DFT results

We ran r2SCAN on cleavage along a (100) plane decorated with C interstitials in cubic Mo (molybdenum) (space group Im-3m) (2.52 C atoms/nm² (1 per 4 primitive surface cells), charge-neutral supercell, cleaved between atomic layers 1.58 Å apart) (remark: r2SCAN probably overstates the clean faces' magnetism) and found that its maximum atomic moment m_max at a rigid cleavage opening of 2.2 Å is 0.71 Bohr magnetons and its largest magnetic moment on any atom after complete rigid separation is 0.73 Bohr magnetons.

We ran HSE06 on an unsaturated Ga bond with As_2O back-bonds near the interface of Al2O3 on cation-terminated In0.5Ga0.5As(001) (0.5 Å into the In0.5Ga0.5As from interface 2, the lower cation-terminated (001) face of In0.5Ga0.5As against Al2O3, total charge 0, reaction: Ga• + H2 → Ga-H + H) (remark: one path at one site in one model; not checked against measurements) and found that its energy of the separated products relative to the separated reactants is 1.54 eV.

When the band of the Si-O stretch of OH bonded to Si (mixed with the motion of the slab's own bonds; bend of OH bonded to Si; the lower in wavenumber of 2 such; one mode per cell) at the reacting site after the step O-HfI3* + H → O-HfI2* + HI (earlier: HfI4 binds at O-H and loses I as HI) on SiO2(101) (α-cristobalite, 4.9 single silanols/nm²) (computational cell 1.6 nm² in area) is calculated with r2SCAN+rVV10 (remark: such values missed their lab check in r2SCAN+rVV10; the product may have lower forms; less sure, as it couples to atoms that were held), the vibrational frequency in the harmonic approximation is 883 cm-1 and the vibrational wavenumber in the harmonic approximation with hydrogen exchanged for deuterium is 891 cm-1.

We ran ωB97M-V/SMD//B3LYP-D4 on H3O⁺-promoted hydrolysis of the Si–O bond in the Al silicate model cluster SiF3-OAl(OH)2(H2O) in water (3 additional explicit water molecules, 1 M etchant, associative mechanism) (remark: this method missed its lab check; includes the metal's uptake of water; the metal may hold too few waters; forms with a further bridge, which can be much lower, were left out) and found that its reactant complex (RC) electronic energy relative to infinitely separated reactants is -106.9 kJ/mol, its E_elec rel. to isolated reactants (TS1, Si-O formation/H transfer) is -89.2 kJ/mol, its first-intermediate (adduct) electronic energy relative to the free reactants is -120.4 kJ/mol, its electronic energy of the second transition state (2 hydrogen transfers) with respect to the isolated reactants is -77.7 kJ/mol, its electronic energy of the second intermediate (adduct) relative to the isolated reactants is -105.0 kJ/mol and its third-transition-state electronic energy ΔE measured from the isolated reactants (Si–O bond scission accompanied by H transfer) is -60.3 kJ/mol.

We ran r2SCAN+rVV10 on rev-vdW-DF2 geometries on an ordered monolayer of the sulfonic acid C8H18O3S (R-SO3H → RSO3* + ½ H2, R = octyl) on adsorbate-free Al(111) surface (surface density 3.63 molecules per nm², 1 in each cell) (remark: this kind of calculation missed its lab check; such changes were mostly too negative; a thicker slab binds a little more weakly) and found that its WF shift vs. uncoated substrate is -0.91 eV.

When the reaction WOCl4* → WCl4* + O* on Si-terminated tetragonal WSi2(112) precovered with 5.6 I per nm² (1.24 nm² cell) is calculated with RPBE//rev-vdW-DF2 (remark: the surface itself rearranges; the layer rearranges into a higher form than its reference, and a lower one may exist; the layer has a lower arrangement that the search missed; the barrier may be too high, as the path starts above the reactants' lowest state; may include a further rebuilding of the surface; the reactant is unbound in this method, so this means little), the activation barrier relative to the adsorbed reactant is 0.95 eV.

When Co in an interstitial position in alpha-aluminum oxide (charge +1, spin 1, about S6 symmetry, nucleus: Co with 6 O at 2.05 Å and 2 Al at 2.18 Å, part of the defect and with the most spin) is calculated with DD-PBE0 on HSE06 geometries (remark: not checked against measurements), the CQ(⁵⁹Co) is 14.8 MHz.

We ran r2SCAN+rVV10 on an O atom (in a molecule with no bond to the surface; bonded to C; one of 6 alike) of intact adsorbed W(CO)6 on amorphous InGaZnO4 surface with OH at an areal density of 6.9 nm⁻² (surface coverage 0.86 nm⁻²) (remark: one small patch, and a learned potential made the glass; the surface is metastable, as it has a lower form) and found that its internuclear distance of the oxygen-carbon bond is 1.14 angstrom and its height relative to the topmost heavy atom of the surface before adsorption is 1.9 angstrom.

When a surface Zn atom (bonded to 3 O, and to O of the adsorbate; 1.3 Å below the adsorbate-free surface's top heavy atom) beside the adsorbed product of the step O-ZnEt* + H2O2 → O-Zn(OEt)* + H2O (earlier: ZnEt2 binds at O-H and loses Et as C2H6) on ZnO(0001) (wurtzite, hydroxylated, 5.6 bridging OH/nm²) (surface coverage 0.92 nm⁻²) is calculated with r2SCAN+rVV10 (remark: the slab has an unscreened polarization field; the product may have lower forms), the Zn-O bond length (min) is 1.96 angstrom, the distance from Zn to its farthest bonded O neighbor is 2.01 angstrom and the interatomic distance of the Zn-O bond (substrate to adsorbate) is 1.98 angstrom.

We ran r2SCAN-D4/SMD//B3LYP-D4 on the aqueous cleavage of the Ge-O bond of Ge(GeH3)(OH)2-OGeH3 (a cluster model of germanium's native oxide) by HF with H3O⁺ (with 3 extra water molecules treated explicitly, 1 mol L⁻¹ preassembled etchant, via an associative pathway) (remark: this method missed its lab check) and found that its ΔG‡ at 25 °C (maximum rise in G from the reactants or any prior minimum) is 27.7 kJ/mol and its per-bond log10 TST rate (rate in s⁻¹) for 1 M preassociated etchant at T = 25 °C is 7.9.

When the reaction N-H* + SnMe4 → N-SnMe3* + CH4 (first ligand exchange) on β-Si3N4(0001) with 6.0 NH2 and 6.0 NH per nm² (1.50 nm² cell) is calculated with transition-state theory on HSE06-D3(BJ)//r2SCAN+rVV10 (remark: r2SCAN+rVV10 missed its lab check on barriers), the log10(kf/s⁻¹) at 100 °C starting from the adsorbed pre-reaction complex is -12.7, the log10(kf/s⁻¹) at 200 °C starting from the adsorbed pre-reaction complex is -7.6, the log10(kf/s⁻¹) at 300 °C starting from the adsorbed pre-reaction complex is -4.4 and the log10(kf/s⁻¹) at 400 °C starting from the adsorbed pre-reaction complex is -2.0.

When an interstitial Fe atom in fluorinated silicate glass (SiOF) containing 7% F (q = +1, cell-to-cell mean) is calculated with r2SCAN (remark: the glass is a bond-switching model), the Bader charge of Fe at the start of migration is 0.84 e, the total spin moment at the initial state (IS) of the hop is 3 Bohr magnetons, the shortest interatomic distance to Fe in the initial state of migration is 1.99 angstrom and the deformation energy of the glass, initial site of the hop is 0.59 eV.

We ran HISS on a substitutional Ni impurity at the Ti site in rutile titanium dioxide (total magnetic moment 2 μB for q = +2 and 1 μB for q = +1) (remark: the same atoms are lower as another defect; the spin is unsure; one charge is never the lowest (negative U); depends on the cell's size; the host also self-traps holes; such values missed their lab check) and found that its vertical valence-band-to-defect transition energy, initial charge +2 is 2.11 eV.

When the aqueous oxidation of the Si-Si bond of Si(AsH2)(SiH3)(OH)-SiH3 (a cluster model of silicon with arsenic) by H2O2 (3 extra explicit H2O, [etchant] = 1 M, multistep oxidation pathway) is calculated with ωB97M-V/SMD//B3LYP-D4 (remark: this method missed its lab check), the Gibbs free energy of the first intermediate (adduct) relative to the separated reactants at 25 °C is 81.7 kJ/mol, the Gibbs energy ΔG of the 2nd intermediate (addition complex) relative to the infinitely separated reactants at 25 °C is 74.5 kJ/mol and the Gibbs energy of the third transition state relative to the separated reactants (Si-O forms, Si-Si breaks, O-O breaks and 3 H transfers, 25 °C) is 93.0 kJ/mol.

We ran transition-state theory on r2SCAN on r2SCAN+rVV10 geometries on one Ar atom in glassy Zr2Al2O7 (remark: not checked against measurements; a learned potential made the glass; uncertain by an order of magnitude or more; a real film may be far more permeable; in some cells a lower path may be missing, or one of the path's saddles is unconfirmed, so the barrier may be too low) and found that its log10 P (P in mol m⁻¹ s⁻¹ Pa⁻¹, dilute gas, 25 °C, median of 5 cells) is -113.9, its log10 P (P in mol m⁻¹ s⁻¹ Pa⁻¹, dilute gas, 200 °C, median of 5 cells) is -77.1 and its log10 P (P in mol m⁻¹ s⁻¹ Pa⁻¹, dilute gas, 400 °C, median of 5 cells) is -58.5.

When a C atom (in C2H6Si; bonded to 3 H and Si) of reacted SiMe3Cl (split into C2H6Si (on Ta), CH3 (on Ta) and Cl (on Ta)) on bare θ-TaN(0001), ending in Ta (coverage 1.12 per nm²) is calculated with RPBE ΔSCF on r2SCAN+rVV10 geometries (remark: its lab check passed, but had no case like this; the surface is metastable, as it has a lower form; other products may be lower), the C 1s core-level binding energy relative to EF (calibrated against one experimental peak) is 284.12 eV.

When a Ga atom (bonded to 4 O; 3.82 Å from the defect) at an O vacancy holding two H (charge 0; as two H on metals; the missing O was bonded to 1 Ga and 2 Zn; nearest metals Ga at 1.8 Å, Zn at 2.0 Å, Zn at 2.1 Å, Zn at 2.8 Å and Zn at 3.7 Å) in a-Ga-Zn-O (cation ratio Ga:Zn = 1:1) is calculated with LAK on r2SCAN geometries (remark: such values missed their lab check; a learned potential made the glass; the sign means little, as η is near 1), the ⁷¹Ga quadrupole coupling constant (C_Q) is 13.7 MHz.

When a substitutional Fe impurity at the Zr site in monoclinic zirconium dioxide (space group P21/c) (total magnetic moment 5 μB for q = -1 and 4 μB for q = -2) is calculated with r2SCAN (remark: such values missed their lab check), the relaxation energy in charge state -1, from the equilibrium geometry of charge state -2 is 0.80 eV, the SHR in charge state -1, from the geometry of charge state -2 is 14, the ħω_eff, charge state q = -1, along the -1/-2 configuration coordinate is 50 meV, the relaxation energy in charge state -2, from the equilibrium geometry of charge state -1 is 0.76 eV, the SHR in charge state -2, from the geometry of charge state -1 is 13 and the ħω_eff, charge state q = -2, along the -1/-2 configuration coordinate is 48 meV.

We ran HSE06 at r2SCAN's lattice on a defect pair of H in an interstitial position and H in an interstitial position in zinc-blende ZnS (charge state 0, D2d symmetry) and found that its H-H bond distance at the defect in a 64-site cell with one k-point is 0.745 angstrom.

We ran r2SCAN on Ca,W-codoped polar orthorhombic HfO2 (Pca2₁) with 3.12% Ca and 3.12% W on the cation sites (fully relaxed, one Hf30CaWO64 SQS, uniform switching through the tetragonal P4_2/nmc structure) (remark: the same calculation in r2SCAN+rVV10 missed its lab check; probably an upper bound; real films switch at far lower fields) and found that its intrinsic coercive field for forward switching, from the steepest slope of the energy path is 12.6 MV/cm and its backward-switching intrinsic Ec, from the steepest gradient of the energy–polarization path is 11.3 MV/cm.

When the band of the symmetric Ir-Al stretch of Al bonded to two C and three Ir (one mode per cell) at the reacting site before the step Cl* + AlMe2* → AlMe2Cl (earlier: AlMe2Cl monomer dissociates at its bond to Cl) on bare iridium (111) substrate (computational cell 1.0 nm² in area) is calculated with rev-vdW-DF2 (remark: not checked against measurements), the IR band intensity per simulation cell (electric field along the surface normal) is 4.5 km/mol.

When an O atom (bonded to 1 In, 2 Ga and 1 Zn; 3.21 Å from the defect) at an O vacancy (charge 0; the missing O was bonded to 1 In and 2 Ga; nearest metals Ga at 1.6 Å, Ga at 1.6 Å, In at 2.9 Å, Ga at 3.1 Å and Zn at 3.1 Å) in amorphous In-Ga-Zn oxide (In:Ga:Zn = 1:2:1) is calculated with r2SCAN (remark: not checked against measurements; a learned potential made the glass; with the core hole its sign may differ), the initial-state chemical shift of the O 1s binding energy from its mean in the defect-free film is 0.71 eV and the ΔEB(O 1s, initial state) with respect to the same site in the defect-free cell is -0.09 eV.

We ran harmonic transition-state theory on optB88-vdW//rev-vdW-DF2 on O2* → 2 O* on PF3-precovered Ru(0001) (2.9 PF3/nm²) (slab area 1.02 × 10⁻¹⁴ cm² per cell) (remark: the same calculation in rev-vdW-DF2 missed its lab check on clean surfaces' barriers; the saddle is mainly another motion than the bond's breaking) and found that its 300 °C reverse rate constant per site at unit coverages, log10(k/s⁻¹) is -21.3.

When AlN (hexagonal, P63mc) with 6.25% Te occupancy on the N site (3.0×10²¹ cm⁻³) (non-SOC calculation, ordered array of neutral impurities, host at its undoped r2SCAN lattice constants) is calculated with TASK on r2SCAN geometries (remark: not checked against measurements; the structure may be peculiar to so small a cell), the calculated Te p in-gap level position (minority spin, mean) relative to the valence band maximum is 0.92 eV, the calculated bottom of the Te p in-gap level in the minority-spin channel, referenced to the valence band maximum is 0.59 eV, the calculated highest energy of the minority-spin Te p-like gap state above the top of the valence band is 1.43 eV, the occupancy of the minority-spin in-gap Te p level is 100 % and the Te character of the minority-spin Te p level in the band gap is 48 %.